Simulation summary

Q: What does r²SCAN give for MnFeRh2 [Fm-3m]?
A: The atomic volume is 13.8 Å3/atom.